We ran optB88-vdW//r²SCAN+rVV10 on the reaction [C2H3O2]* + HfCp(OMe)3 → OMe* + [C2H3O2]Hf(C5H5)(OMe)2* (HfCp(OMe)3 = (cyclopentadienyl)trimethoxohafnium) at a full inhibitor layer of acetic acid (bound by AcOH → C2H3O2* + ½ H2; 7.6 per nm²), less one molecule per cell, on bare Ru(0001) (1.57 nm² cell) (remark: not checked against measurements) and found that its reaction energy from the separated reactants to the adsorbed products is -0.17 eV. We ran LC-ωPBE-D3(BJ)/SMD//B3LYP-D4 on the aqueous cleavage of the Si-H bond of Si-H on the dimer of a nine-atom cage cut from Si(100) and capped with H (a cluster model of silicon) by water (in neat water with 3 additional explicit waters, associative route) (remark: this method missed its lab check; the change with temperature is unreliable) and found that its lg(k/s⁻¹) per bond from Eyring theory in pure H2O at 80 °C is -9.3 and its lg(k/s⁻¹) per bond from Eyring theory in pure H2O at 160 °C is -6.9.